Simulation summary

MACE-MPA-0 (machine-learned potential) run on ordered W₀.₅Mo₀.₅N [Imm2, #44] finished: volume = 9.9 A^3/atom